compound	symmetry	theory	result
Pb5HgSe4Te2	P-6m2	TASK	theoretical direct band gap 1.206 eV
MgCdZn2Se2S2	C2	HSE06 hybrid DFT	theoretical band-gap energy 2.71 eV